DFT results

r2SCAN run on monoclinic HfO2, interstitial rhodium atom, most stable configuration of each charge state (remark: not checked against measurements) finished: charge-state +2 relaxation volume, Fermi level pinned to the valence band edge = 8.9 Å^3, relaxation volume for q = +2, E_F at the CBM = 10.6 Å^3
r2SCAN run on interstitial H in non-crystalline In-Ge oxide of metal ratio In:Ge = 5:1, charge +1, H bonded to an O whose In neighbours lie at 2.07 and 2.20 Å, next O at 1.54 Å from the H (remark: a learned potential made the glass; this method's wavenumbers just missed their lab check) finished: O-H stretching mode frequency (harmonic) = 2669 cm⁻¹, r(O–H) = 1.016 angstrom, Q_B(H) = 0.61 e
transition-state theory on rev-vdW-DF2//r2SCAN+rVV10 run on LaCl3 (10-10) surface, ligand transfer Cl* + H(Me2amd) → Me2amd* + HCl (Me2amd = N,N'-dimethylacetamidinate), which hands Me2amd to a top La atom (originally bonded to 8 Cl), 1.96 nm² surface cell (remark: r2SCAN+rVV10 missed its lab check on barriers; a lower path may exist; the products lie above the transition state) finished: log10 of the rate in s⁻¹ at which a free site reacts over the barrier with the gas at 1 Torr, 250 °C = -3.3, log10 of the rate in s⁻¹ at which a free site reacts over the barrier with the gas at 1 Torr, 350 °C = -2.8, log10 k (k in s⁻¹) at 150 °C, starting from the adsorbed state = -5.5, log10 k (k in s⁻¹) at 250 °C, starting from the adsorbed state = -2.0, log10 k (k in s⁻¹) at 350 °C, starting from the adsorbed state = 0.4
PW6B95-D3(BJ)//ωB97X-D3(BJ) run on gas-phase reaction SiF2(CH3)2 + HF → SiF3CH3 + CH4 finished: Δ_rH(298 K) = -151.7 kJ/mol
HSE06 run on baddeleyite (ZrO2), iron-for-zirconium substitution, net spin moment: 5 μB for charge +1, 4 μB for charge 0 (remark: the spin is unsure) finished: configuration-coordinate difference ΔQ between the q = +1 and q = 0 equilibrium geometries = 2.85 amu^½ Å, largest atom displacement on changing charge state, +1/0 = 0.23 angstrom
LAK on r2SCAN geometries run on Te-site-doped ZnTe (F-43m) with 2.8×10²⁰ Cl atoms per cm³ (1.56% of that sublattice), non-SOC calculation, ordered array of charge-neutral dopants, undoped r2SCAN+rVV10 cell parameters (remark: not checked against measurements) finished: free electrons per dopant = 1
r2SCAN run on O vacancy with 2 N in place of 2 O beside it near the interface of orthorhombic Hf0.5Zr0.5O2(100) on amorphous Al2O3, within non-crystalline Al2O3, 0.0 Å from interface no. 1 (remark: one site in one model; shallow levels aren't counted; involves a charge at which two N have bonded as N2 or its anion; the defect moves or rebonds away from this site; a nearby site is lower; a lower state of another sort isn't counted; includes a wider rearrangement of the stack; its depth differs with its charge) finished: stable charge q for E_F at the VBM of orthorhombic Hf0.5Zr0.5O2 = 6 e, lowest-energy charge state with the Fermi level at the conduction-band minimum of orthorhombic Hf0.5Zr0.5O2 = -2 e
PBEsol on r2SCAN geometries run on RuAl [Pm-3m, No. 221], vacancy-mediated migration of yttrium, at a Ru lattice site with a paired Ru vacancy, rich limits bounded by the pure elements or by spontaneously forming vacancies, no competing compounds included (remark: the same calculation in r2SCAN missed its lab check; an upper bound; diffusion in real samples may be far faster) finished: E_a for diffusion, equilibrium c_v, Ru-rich = 3.78 eV, E_a for diffusion, equilibrium c_v, Al-rich = 2.53 eV